| Compound | Case | Functional | Remark | Result |
|---|---|---|---|---|
| three-coordinated Ge defect (2 × Ge, 1 × O neighbors) near the interface of Ge(001) with SiO2 | 0.6 Å into the Ge from interface 1, total charge 0, reaction: Ge• + H2 → Ge-H + H | r²SCAN | one path at one site in one model; the released atom ends up bonded, not free; not checked against measurements | energy barrier from the initial state to the transition state 0.82 eV |
| O vacancy near the interface of amorphous Al2O3 on bixbyite In2O3(001) | 2.5 Å into the bixbyite In2O3 from interface 2, total charge 0, reaction: the O vacancy + H2 → 2 H on its cations | r2SCAN+rVV10 | one path at one site in one model; not checked against measurements | energy barrier from the initial state to the transition state 0.32 eV; reverse barrier 1.26 eV; total-energy change from initial to final state -0.94 eV |
| near-interface N dangling bond back-bonded to two Si for Si3N4 on polar GaN faces | 4.8 Å into the amorphous Si3N4 from interface 2, the N face, (000-1), of GaN against Si3N4, total charge 0, reaction: N• + H2 → N-H + H | r²SCAN | one path at one site in one model; not checked against measurements | energy barrier from the initial state to the transition state 0.06 eV; reverse barrier 0.46 eV; total-energy change from initial to final state -0.40 eV |
| trivalent Si center back-bonded to two Si atoms and one O atom near the interface of Si(001)/SiO2/HfO2 | 0.6 Å into the Si from interface 1, the upper (001) face of Si against SiO2, total charge 0, reaction: Si• + H2O → Si-OH + H | RPBE | one path at one site in one model; the released atom ends up bonded, not free; an end point may not be fully relaxed; not checked against measurements | energy barrier from the initial state to the transition state 1.97 eV; reverse barrier 0.59 eV; total-energy change from initial to final state 1.39 eV |
| oxygen vacancy (V_O) in the vicinity of the SiO2/Si(001) interface | 0.0 Å into the Si from interface 1, total charge 0, reaction: Si-Si + H2 → Si-H + H-Si | HSE06 | one path at one site in one model; the reactants have a lower arrangement; not checked against measurements | energy barrier from the initial state to the transition state 1.50 eV |
| O-Hf3 dangling bond near the amorphous-HfO2/monolayer-WS2 heterointerface | 1.4 Å into the amorphous HfO2 from interface 2, total charge 0, reaction: O-H + H′2 → O-H′ + HH′ | RPBE | one path at one site in one model; more than one step, with one saddle converged; not checked against measurements | energy barrier from the initial state to the transition state 0.98 eV; reverse barrier 0.97 eV |
| As DB with one Al, one Ga and one In back bond near the Al2O3/As-terminated In0.5Ga0.5As(001) interface | 1.1 Å into the In0.5Ga0.5As from interface 1, the upper As-terminated (001) face of In0.5Ga0.5As against Al2O3, total charge +1, reaction: As-H + H on an anion → bare As + H2 | r²SCAN | one path at one site in one model; the bonds that change differ from those named; not checked against measurements | energy barrier from the initial state to the transition state 0.92 eV; reverse barrier 0.75 eV; total-energy change from initial to final state 0.17 eV |
| a Si dangling bond (backed by two N and one O) near the interface of Si4O5N2 on Si(001) | 4.1 Å into the amorphous Si4O5N2 from interface 1, total charge 0, reaction: Si-H → bare Si + H on a nearby anion | HSE06 | one path at one site in one model; an end point may not be fully relaxed; more than one step, with one saddle converged; the path dips below its start; not checked against measurements | energy barrier from the initial state to the transition state 1.76 eV |
| oxygen vacancy near the a-Al2O3/a-In3GaZn2O8 interface | 1.7 Å into the amorphous In3GaZn2O8 from interface 2, total charge 0, reaction: the O vacancy + H2 → 2 H on its cations | RPBE | one path at one site in one model; an end point may not be fully relaxed; not checked against measurements | energy barrier from the initial state to the transition state 1.40 eV; reverse barrier 1.03 eV; total-energy change from initial to final state 0.36 eV |
| near-interface N dangling bond back-bonded to two Si for Si3N4 on polar Al0.25Ga0.75N faces | 2.7 Å into the amorphous Si3N4 from interface 1, the metal face, (0001), of Al0.25Ga0.75N against Si3N4, total charge 0, reaction: N-H → bare N + H on a nearby anion | r²SCAN | one path at one site in one model; not checked against measurements | energy barrier from the initial state to the transition state 0.98 eV; reverse barrier 0.23 eV; total-energy change from initial to final state 0.75 eV |
| V_O near the interface of orthorhombic Hf0.5Zr0.5O2 with its (100) face on amorphous SiO2 | 1.8 Å into the amorphous SiO2 from interface 1, total charge 0, reaction: Si-Si + a free H atom → Si• + H-Si, or a bridge of H | HSE06 | one path at one site in one model; an end point may not be fully relaxed; may include a change elsewhere in the stack; not checked against measurements | energy barrier from the initial state to the transition state 0.06 eV |
| Si dangling bond with three Si back-bonds in the near-interface region of Si(001) covered by Al2O3 | 0.9 Å into the Si from interface 1, the upper (001) face of Si against Al2O3, total charge 0, reaction: Si-H + HF → Si-F + H2 | HSE06 | one path at one site in one model; the bonds that change differ from those named; not checked against measurements | energy barrier from the initial state to the transition state 1.88 eV; reverse barrier 1.87 eV; total-energy change from initial to final state 0.01 eV |